First-principles data

crystal	system	theory	remark	result
cleavage of the SiF$_{2}$-Si backbond by NH$_{2}$O⁻ in water on an edge of the H-capped Si10 cage model of Si(100)	1 M etchant, 3 more waters treated explicitly, associative channel	ωB97M-V/C-PCM//B3LYP-D4	this method missed its lab check; no saddle was found, so a constrained structure stands in for it	free energy of the Si–O bond-forming transition state TS1 relative to the isolated reactants at 25 °C 31.9 kJ mol⁻¹; Gibbs energy of the fourth transition state relative to the separated reactants (Si-Si breaks, 25 °C) -56.9 kJ/mol
aqueous-phase hydrolysis of the Ge-O linkage by H$_{3}$O⁺ in the GeH(SiH$_{3}$)$_{2}$-OH cluster representing SiGe	1 M etchant, 3 more waters treated explicitly, associative channel	PBE0-D3(BJ)/SMD//B3LYP-D4	this method missed its lab check; in ωB97M-V/SMD it lies below a neighboring minimum, so is no barrier from that side	ΔG at 25 °C from the separated reactants to the first transition state (Ge–O bond formation with hydrogen transfer) 22.2 kJ mol⁻¹
the aqueous cleavage of the Ga-As bond of GaCl2(H2O)-AsH2 (a cluster model of GaAs) by OH⁻	3 further explicit waters, etchant at 1 mol/L, hydrolysis	LC-ωPBE-D3(BJ)/SMD//B3LYP-D4	this method missed its lab check; includes the metal's uptake of water; the metal may hold too few waters	relative Gibbs free energy of TS1 (Ga-O bond making, Ga-As bond breaking, 25 °C, separated reactants = 0) 48.7 kJ mol⁻¹; ΔG(INT) relative to reactants at infinite separation, bond broken, no new group other than water on the metal, 25 °C 28.0 kJ mol⁻¹
Si–N bond cleavage by aqueous HF$_{2}$⁻ in the silicon nitride cluster model SiF$_{3}$-N(SiH$_{3}$)$_{2}$	associative path, 1 extra explicit water, 1 M etchant	ωB97M-V/SMD//B3LYP-D4	this method missed its lab check; no saddle was found, so a constrained structure stands in for it; in ωB97M-V/SMD it lies below a neighboring minimum, so is no barrier from that side; with so few waters the separated reactants lie too high, so the etchant seems too reactive	free energy of the Si–F bond-forming transition state TS1 relative to the isolated reactants at 25 °C 30.7 kJ mol⁻¹
Si–H bond scission by F⁻(aq) in the silicon model cluster SiH(SiH$_{3}$)(OH)–H	1 M etchant, 3 more waters treated explicitly, associative channel	r2SCAN-D4/SMD//B3LYP-D4	this method missed its lab check; no saddle was found, so a constrained structure stands in for it	free energy of the Si–F bond-forming transition state TS1 relative to the isolated reactants at 25 °C 44.3 kJ mol⁻¹
reaction of the NH$_{2}$O⁻ ion with SiH(GeH$_{3}$)$_{2}$-H (a cluster model of SiGe) in water that breaks the Si-H bond	1 M etchant, 3 more waters treated explicitly, associative channel	r2SCAN-D4/SMD//B3LYP-D4	this method missed its lab check; no saddle was found, so a constrained structure stands in for it	free energy of the Si–O bond-forming transition state TS1 relative to the isolated reactants at 25 °C 28.0 kJ mol⁻¹
aqueous Si–Br bond breaking by H2O with H$_{3}$PO$_{4}$ as promoter in Si(SiH$_{3}$)$_{3}$–Br (cluster model for Si following halogen-based etching)	1 M etchant, 3 more waters treated explicitly, associative channel	LC-ωPBE-D3(BJ)/SMD//B3LYP-D4	this method missed its lab check; no saddle was found, so a constrained structure stands in for it	free energy of the Si–O bond-forming transition state TS1 relative to the isolated reactants at 25 °C 34.5 kJ mol⁻¹
Hf–O bond cleavage in Hf(OH)$_{3}$-OHf(OH)$_{3}$ (a cluster model of HfO$_{2}$) by H$_{3}$PO$_{4}$ in aqueous solution	no extra explicit H2O, [etchant] = 1 M, pathway where the new group coordinates to the metal first	r2SCAN-D4/SMD//B3LYP-D4	this method missed its lab check; in ωB97M-V/SMD it lies below a neighboring minimum, so is no barrier from that side; includes the metal's uptake of water; the metal may hold too few waters; forms with a further bridge, which can be much lower, were left out	free energy of the Hf–O bond-forming transition state TS1 relative to the isolated reactants at 25 °C -30.7 kJ mol⁻¹; Gibbs free energy change from the isolated reactants to the second transition state (hydrogen transfer) at 25 °C -42.4 kJ mol⁻¹; ΔG(TS3, H transfer) vs. separated reactants at 25 °C -64.7 kJ mol⁻¹
aqueous reaction Al(OH)$_{2}$(H$_{2}$O)-OSi(OH)$_{3}$ + Cl⁻ (Al–O cleavage, Al silicate cluster model)	microsolvated by 3 extra waters, 1 mol/L etchant, metal binds the entering ligand first	r2SCAN-D4/SMD//B3LYP-D4	this method missed its lab check; includes the metal's uptake of water; the metal may hold too few waters; forms with a further bridge, which can be much lower, were left out	ΔG at 25 °C from the separated reactants to the first transition state (Al–Cl bond formation with hydrogen transfer) 12.0 kJ mol⁻¹
Si–H bond scission by F⁻(aq) in the silicon model cluster Si(SiH$_{3}$)$_{3}$–H	no additional explicit H2O molecules, 1 mol/L etchant, associative route	LC-ωPBE-D3(BJ)/SMD//B3LYP-D4	this method missed its lab check; the vibrations don't confirm a saddle; with so few waters the separated reactants lie too high, so the etchant seems too reactive	free energy of the Si–F bond-forming transition state TS1 relative to the isolated reactants at 25 °C 16.8 kJ mol⁻¹
the aqueous cleavage of the Sn-O bond of Sn(OH)3-OSn(OH)3 (a cluster model of SnO2) by F⁻	6 further explicit waters, etchant at 1 mol/L, a path on which the metal first binds the new group	LC-ωPBE-D3(BJ)/SMD//B3LYP-D4	this method missed its lab check; includes the metal's uptake of water; the metal may hold too few waters; forms with a further bridge, which can be much lower, were left out	free energy of the Sn–F bond-forming transition state TS1 relative to the isolated reactants at 25 °C -78.6 kJ mol⁻¹; ΔG of the intermediate vs. separated reactants (bond intact, new ligand other than H2O on the metal, 25 °C) -134.4 kJ mol⁻¹; ΔG(separated reactants → product complex) at 25 °C -126.5 kJ mol⁻¹
Si-O bond-breaking reaction between the SiON model cluster Si(OH)$_{3}$-OSi(NH$_{2}$)$_{3}$ and water in aqueous solution	associative route in pure H₂O, 3 explicit waters in addition to the reactants	ωB97M-V/SMD//B3LYP-D4	this method missed its lab check; in ωB97M-V/SMD it lies below a neighboring minimum, so is no barrier from that side	free energy of the Si–O bond-forming transition state TS1 relative to the isolated reactants at 25 °C 56.4 kJ mol⁻¹
Si-C cleavage by OH⁻(aq) in SiF$_{3}$-CH$_{2}$CH$_{2}$SiH$_{3}$ (cluster model for SiC or SiCO)	1 M etchant, 3 more waters treated explicitly, associative channel	r2SCAN-D4/SMD//B3LYP-D4	this method missed its lab check; no saddle was found, so a constrained structure stands in for it	ΔG at 25 °C from the separated reactants to the first transition state (Si–O bond formation with hydrogen transfer) 33.6 kJ mol⁻¹
the aqueous cleavage of the Si-P bond of SiF3-PH2 (a cluster model of phosphorus-doped silicon) by water	3 further explicit waters, in pure water, associative path	ωB97M-V/C-PCM//B3LYP-D4	this method missed its lab check; no saddle was found, so a constrained structure stands in for it	free energy of the Si–O bond-forming transition state TS1 relative to the isolated reactants at 25 °C 30.7 kJ mol⁻¹; free energy of the fourth transition state (forming the Si–O bond) with respect to the isolated reactants at 25 °C 14.1 kJ mol⁻¹
wet-etch step in which NH$_{2}$O⁻(aq) cleaves the Si-Si bond of SiH$_{3}$-SiH$_{3}$ (cluster model of Si)	1 M etchant, 3 more waters treated explicitly, associative channel	r2SCAN-D4/SMD//B3LYP-D4	this method missed its lab check; no saddle was found, so a constrained structure stands in for it	free energy of the Si–O bond-forming transition state TS1 relative to the isolated reactants at 25 °C 23.3 kJ mol⁻¹
Si-O bond breaking by OH⁻(aq) in SiO$_{2}$ modeled as a Si(OSiH$_{3}$)$_{2}$F-OSiH$_{3}$ cluster	1 M etchant, 3 more waters treated explicitly, associative channel	DLPNO-CCSD(T)/CBS//B3LYP-D4 plus ωB97M-V/SMD solvation	this method missed its lab check; no saddle was found, so a constrained structure stands in for it	free energy of the Si–O bond-forming transition state TS1 relative to the isolated reactants at 25 °C 47.1 kJ mol⁻¹